| Crystal | Space group | System | Functional | Result |
|---|---|---|---|---|
| rhombohedral Ca₄Co₃Ir₃Pb₂ | R3̄m | +3% biaxial strain in the (0001) plane | DFT (LDA) | density of states within about 0.4 eV of the Fermi level 1.065 states/eV per atom; spin polarisation near the Fermi level -42.06 %; largest spin moment on one atom 1.360 μB |
| monoclinic Ge₆Si₅C₃ | Cm | +2% uniaxial strain along [001] | GFN1-xTB (tight binding) | density of states within about 0.4 eV of the Fermi level 0.102 states/eV per atom |
| triclinic PdPt₃Si₄ | P1̄ | -1.5% uniaxial strain along [100] | HISS+SOC | density of states within about 0.4 eV of the Fermi level 0.195 states/eV per atom |
| tetragonal CoNi₁₂Cu₃ | P4/mmm | - | vdW-DF2 | density of states within about 0.4 eV of the Fermi level 1.509 states/eV per atom; spin polarisation near the Fermi level -53.25 %; largest spin moment on one atom 1.741 μB |